We ran RPBE at r2SCAN's lattice on the Ge_Si–O_C center in 4H-SiC (polytype 4H, defect charge 0, local symmetry C1) and found that its average distance between the defect O atom and 2 neighboring Si atoms is 1.703 angstrom. When theta-TaN (No. 187) (grain-boundary-free, perfectly rough surfaces (p = 0), orientationally averaged) is calculated with r2SCAN + a Boltzmann size-effect model (remark: not checked against measurements; its bulk resistivity comes from a calculation that missed its lab check), the ρ_film (5 nm, 295 K) is 241 uOhm cm, the ρ_film (10 nm, 295 K) is 152 uOhm cm, the ρ_film (20 nm, 295 K) is 101 uOhm cm and the ρ_film (50 nm, 295 K) is 64.7 uOhm cm. We ran HSE06 on the point defect S_N in beta-Si3N4 (nitrogen site having 3 silicon neighbours, mean distance 1.73 Å, excess of spin-up over spin-down worth 1 μB at charge 0 and 0 μB at charge -1) (remark: one charge is never the lowest (negative U); such barriers missed their lab check, and real ones can be far lower) and found that its classical electron trapping barrier from configuration-coordinate potential energy curves, defect charge 0 before capture is 0.10 eV, its Marcus barrier for electron capture in charge state 0 is 0.12 eV and its hole capture barrier from Marcus theory (initial charge state -1) is 1.02 eV. When monoclinic (P21/c) Hf0.5Zr0.5O2 with La on 12.5% of the cation sites, Ge on 6.25% of the cation sites and compensating vacancies on 3.12% of the O sites (stress-free, one quasi-random Hf13Zr13La4Ge2O62 cell) is calculated with PBEsol, the one third of the trace of the static dielectric tensor at fixed strain is 21.2, the minimum principal value of the static relative permittivity tensor at fixed strain is 17.9, the middle principal static relative permittivity at fixed strain is 22.4 and the largest principal static εr at constant strain is 23.2. When Zn-substituted wurtzite BeO (8.33% cation-site substitution) (σ = 0, monodomain, single SQS configuration, Be44Zn4O48) is calculated with r2SCAN+rVV10, the clamped-ion piezoelectric constant e33 is -0.59 C/m², the ionic contribution to the piezoelectric coefficient e33 is 1.00 C/m² and the clamped-ion elastic stiffness C33 is 500 GPa. When the reaction Si-O + H2 → Si-H + H-O of one molecule with one Si-O bond in porous OSG (SiCOH) network of composition Si27C18O45H54 with three Si atoms for every two methyl groups (scissile bond of 1.62 Å chosen to give a low-energy transition structure, attacked Si center bearing 3 O and 1 C, departing O 2-fold coordinated by Si with a bond angle of 136°) is calculated with r2SCAN+rVV10 (remark: barely checked against measurements; the glass is a bond-switching model; probably about 0.2 eV too low, to judge by coupled cluster on molecules), the ETS (vs. free gas + empty glass) is 2.50 eV and the activation energy Ea from the lowest-energy pre-reaction state at the bond is 2.60 eV. When Cl on O's site in a stack of amorphous HfO2 between TaN(001) electrodes with 4.8 more O per nm² (2.0 Å from the electrode's outer plane at interface 1, at a site bonded to 2 Hf + 1 Ta, 8.0×10¹³ per cm²) is calculated with PBEsol (remark: one site in one model; includes a wider rearrangement of the stack; not checked against measurements), the formation energy with EF at the electrode Fermi level, relative to Cl2 and O2 molecules is 3.20 eV. We ran harmonic transition-state theory on optB88-vdW//rev-vdW-DF2 on SiF3_ads → SiF2_ads + F_ads on silicon-terminated Mo5Si3(110) (remark: the same calculation in rev-vdW-DF2 missed its lab check on barriers) and found that its 200 °C forward rate constant, log10(k/s⁻¹) is 6.3, its 300 °C forward rate constant, log10(k/s⁻¹) is 7.5, its 400 °C forward rate constant, log10(k/s⁻¹) is 8.3 and its log10 kb (s⁻¹ per site, unit coverages) at 300 °C is 9.2. We ran PBE0-D3(BJ)//ωB97X-D3(BJ) on the gas-phase ion-pair formation e⁻ + nPrCOOH → CH2C(O)OH⁻ + C2H5⁺ + e⁻ (parent molecule: butyric acid) (remark: not checked against measurements) and found that its minimum energy thermochemically required for the reaction at 0 K is 10.00 eV. When the reaction CH2C(CH2)OH* → CH2C(CH2)O* + H* on Ir(111) is calculated with r2SCAN+rVV10//rev-vdW-DF2 (remark: not checked against measurements), the reaction energy with each species adsorbed separately is -0.53 eV. We ran LC-ωPBE-D3(BJ)/SMD//B3LYP-D4 on the aqueous cleavage of the Si-O bond of Si(OH)3-OSiH3 (a cluster model of SiO2) by water (3 further explicit waters, in pure water, associative path) (remark: this method missed its lab check) and found that its Gibbs free energy of the reactant complex relative to the separated reactants at 25 °C is 11.5 kJ/mol, its relative Gibbs energy of intermediate 1 (adduct, 25 °C, separated reactants = 0) is 57.2 kJ/mol, its relative Gibbs energy of the adduct INT2 (25 °C, separated reactants as zero) is 84.4 kJ/mol, its relative Gibbs energy of intermediate 3 (adduct, 25 °C, separated reactants = 0) is 75.4 kJ/mol, its Gibbs free energy of the fourth transition state (Si-O bond cleavage) relative to the separated reactants at 25 °C is 79.7 kJ/mol and its ΔG of the product complex vs. separated reactants (25 °C) is 25.7 kJ/mol. We ran r2SCAN ΔSCF on r2SCAN+rVV10 geometries on a surface Al atom (bonded to 3 N, and to F of the adsorbate; 1.9 Å below the adsorbate-free surface's top heavy atom) beside reacted HF (split into F (on Al) and H (on N)) on AlN(0001), with NH2 on three in four of the top Al atoms and NH3 on the rest (coverage 1.00 per nm²) (remark: its lab check passed, but had no case like this; the slab has an unscreened polarization field; the slab's own field lowers the top's lines by roughly 0.55 eV against the substrate's; its calibration, in a metal, may not carry over; other products may be lower) and found that its Al 2p3/2 binding energy (referenced to the vacuum level of the adsorbate-free surface, calibrated to one measured line) is 77.46 eV. We ran HSE06 on polar orthorhombic (Pca21) ZrO2 with Sc on 12.5% of the cation sites and compensating vacancies on 3.12% of the O sites (zero pressure, one Zr28Sc4O62 SQS) (remark: not checked against measurements; the polar phase is strongly distorted) and found that its cell parameter a is 5.234 angstrom, its lattice parameter b is 5.060 angstrom and its c-axis length is 5.099 angstrom. We ran harmonic transition-state theory on optB88-vdW//rev-vdW-DF2 on CH3* → CH2* + H* on Al/Co-terminated CoAl(110) (remark: the same calculation in rev-vdW-DF2 missed its lab check on barriers) and found that its 200 °C forward rate constant, log10(k/s⁻¹) is 9.4, its 300 °C forward rate constant, log10(k/s⁻¹) is 10.1, its 400 °C forward rate constant, log10(k/s⁻¹) is 10.6 and its log10 kb (s⁻¹ per site, unit coverages) at 300 °C is 8.3. We ran r2SCAN+rVV10 on a slab model of the monoclinic ZrO2 (010) surface (P21/c, free-standing, 6 cation layers) (ε∥ = +1.5% (biaxial), no surface passivation) (remark: not checked against measurements) and found that its d_1,2 (cation layers numbered from the surface, mean of both surfaces) is 2.379 angstrom, its d_2,3 (cation layers numbered from the surface, mean of both surfaces) is 2.641 angstrom and its d_3,4 (cation layers numbered from the surface, mean of both surfaces) is 2.567 angstrom. We ran harmonic transition-state theory on optB88-vdW//rev-vdW-DF2 on NH3* → NH2* + H* on Cu(111) (remark: the same calculation in rev-vdW-DF2 missed its lab check on barriers) and found that its 200 °C forward rate constant, log10(k/s⁻¹) is -3.2, its 300 °C forward rate constant, log10(k/s⁻¹) is -0.4, its 400 °C forward rate constant, log10(k/s⁻¹) is 1.5, its log10 kb (s⁻¹ per site, unit coverages) at 300 °C is 4.7 and its reactive sticking coefficient at 300 °C (log10) is -10.1. We ran RPBE on rescaled rev-vdW-DF2 geometries on O* on W(110) (1.8 O atoms per nm², energetically preferred site) (remark: the same calculation in rev-vdW-DF2 missed its lab check on pure metals) and found that its E_ads(O) vs. H2O(g) − H2(g) (exothermic if < 0) is -1.53 eV. When the point defect C_O in α-Al2O3 (charge -1, spin 1/2, about C2 symmetry, nucleus: Al with 6 O at 1.86 to 1.96 Å, 4.67 Å from the atom with the most spin, mean of 2 alike) is calculated with PBEsol on HSE06 geometries, the e²qQ/h of ²⁷Al is 1.58 MHz and the Voronoi atomic spin population ρ is 0.004 electrons. When the reaction Si-O + HF → Si-F + H-O of one molecule with one Si-O bond in hydrogen-free a-SiOC containing 9 at.% carbon (Si42C10O64 cell) (local geometry of one site selected for a low transition state: Si–O 1.67 Å, Si–O–Si 133°, 4 O nearest neighbours at the attacked Si, 2 Si at the leaving O) is calculated with PBE0-D3(BJ) on r2SCAN+rVV10 geometries (remark: the glass is a bond-switching model), the calculated gamma-point energy gap of the simulation cell before exposure to the molecule is 6.71 eV, the calculated zone-centre energy gap of the cell before the neighbouring molecule reacts is 6.77 eV, the calculated zone-center band gap of the transition-state supercell is 6.73 eV and the calculated cell bandgap at the Γ point after the reaction is 6.86 eV. We ran HSE06 on r2SCAN geometries on an O atom (bonded to 2 In and 1 Zn at 1.95 to 2.08 Å) in non-crystalline In–Ga–Zn oxide with [In]:[Ga]:[Zn] = 3:1:2 (pristine structure from quench run 7) (remark: such values missed their lab check; a learned potential made the glass) and found that its NQCC C_Q for ¹⁷O is 3.49 MHz. We ran r2SCAN ΔSCF on the Si_Ga–H_i center in wurtzite GaN (No. 186) (charge 0, atom: Si with 1 H at 1.59 Å and 4 N at 1.82 to 1.93 Å, part of the defect) (remark: such values missed their lab check; the frozen core may make Si's shifts 10 to 20% too large) and found that its ΔEB(Si 2p) relative to Si_Ga (q = +1) is -0.78 eV, its initial-state term of ΔEB(Si 2p) (reference: Si on the Ga site, defect charge +1) is -0.62 eV and its final-state relaxation contribution to the Si 2p BE shift (reference: Si on the Ga sublattice at charge +1) is -0.16 eV. We ran one-shot HSE06 on r2SCAN+rVV10 orbitals and geometries on a free-standing (111) film of 5 cation layers cut from monoclinic (P21/c) HfO2 (with 1 H2O taken up on each face per 49 Å² cell) (remark: not checked against measurements; sensitive to the arrangement of H; the k-mesh can miss a band edge) and found that its mean ionization potential (IP) of the top and bottom surfaces is 7.79 eV, its mean electron affinity of the two faces is 1.91 eV and its calculated bandgap energy (counting any surface states) is 5.9 eV. When the surface reaction Ta(CH3C(CH2)CH3)Cl4(ads) → TaCl4(ads) + CH3C(CH2)CH3(ads) on Al-terminated Al3Ta(110) is calculated with r2SCAN+rVV10//rev-vdW-DF2 (remark: this method puts whole depositions too far uphill; the program warned about an electronic state), the reaction energy with each species adsorbed separately is -0.91 eV. When dissociative ionization of gas-phase MoHF4 by electron impact to give MoF4⁺ + H + 2e⁻ is calculated with B2GP-PLYP-D3(BJ)//ωB97X-D3(BJ) (remark: not checked against measurements), the minimum energy thermochemically required for the reaction at 0 K is 11.16 eV. We ran PBEsol (partly with r2SCAN force constants) + T-matrix and Boltzmann transport on Pd on C's site in C (Fd-3m) (charge +1, 1 unpaired electron, no free-carrier scattering) (remark: the same calculation in r2SCAN missed its lab check on dopants that give free carriers; leaves out scattering by the defect's spin or reorientation; rough, as its spin state depends on the k-points) and found that its lattice heat conductivity for 1 × 10¹⁷ defects per cubic centimetre at 300 K is 2270 W/(m K), its lattice thermal conductivity at 300 K for a defect concentration of 1 × 10¹⁸ cm⁻³ is 2040 W/(m K), its lattice thermal conductivity (LTC) with 1 × 10^19 defects/cm^3 at T = 300 K is 1260 W/(m K) and its κL at 300 K with 1 × 10²⁰ defects/cm³ is 365 W/(m K). We ran r²SCAN on H migration by the interstitial mechanism in Mo3Si (Pm-3n) (at the highest saddle for diffusion in three dimensions, H next to 1 Si and 2 Mo) and found that its nearest H–Si separation is 1.72 angstrom, its nearest H–Mo separation is 1.76 angstrom, its H offset from the nearest ideal Si position is 1.53 angstrom and its jump length λ of the hydrogen atom is 1.13 angstrom. We ran HSE06 on interstitial O in a stack of amorphous HfO2 and amorphous SiO2 between TiN(001) electrodes with 1.7 more O per nm² (10.5 Å from the electrode's outer plane at interface 1 (with the amorphous HfO2) and 1.7 Å from the boundary between the oxides, in the amorphous HfO2, 8.6×10¹³ per cm²) (remark: one site in one model; the defect moves or rebonds away from this site) and found that its number of electrons transferred from the defect to the electrode (Bader) is -0.96, its shortest bond distance from the O atom, to a neighboring Hf is 1.93 angstrom and its Bader partial charge of O is -1.32 e. When an ordered monolayer of the thiol C12H10S (R-SH → RS* + ½ H2, R = biphenyl-4-yl) on Mo(110) (clean surface) (2-molecule cell, 4.77 molecules/nm²) is calculated with optB88-vdW on rev-vdW-DF2 geometries (remark: this kind of calculation missed its lab check; such changes were mostly too negative; noisy by about 0.05 eV), the ΔΦ is -1.61 eV. When AlHCl on Al/Rh-terminated RhAl(110) is calculated with RPBE//rev-vdW-DF2 (remark: the same calculation in rev-vdW-DF2 missed its lab check; a bond is so stretched that an adsorbate may be little more than its pieces), the formation energy with respect to solid Al and gas-phase HCl is -2.58 eV. When SiCl4* on bixbyite Y2O3(111) fluorinated with 3.1 bridging F per nm² (coverage 0.52 per nm², reacted: split into SiCl3 (on O and Y) and Cl (on Y), 1 Si-Cl bond opened) is calculated with ωB97M-V//r2SCAN+rVV10 (remark: not checked against measurements; other products may be lower), the reaction energy for chemisorption from the gas, with reaction at the surface (negative = exothermic) is -3.37 eV. We ran scalar-relativistic r2SCAN on a single gas-phase pair of neutral Sc and Hf atoms (lowest-energy electronic state found) and found that its HOMO energy at 0.3 Å is -5.65 eV, its HOMO energy at 0.35 Å is -5.51 eV, its HOMO energy at 0.4 Å is -5.11 eV, its HOMO energy at 0.45 Å is -5.07 eV, its HOMO energy at 0.5 Å is -5.09 eV and its HOMO energy at 0.6 Å is -5.11 eV. When the gas-phase ion-pair formation e⁻ + PCl2(NHMe) → PCl(NHMe)⁺ + Cl⁻ + e⁻ is calculated with PBE0-D3(BJ)//ωB97X-D3(BJ) (remark: not checked against measurements), the minimum energy thermochemically required for the reaction at 0 K is 6.92 eV.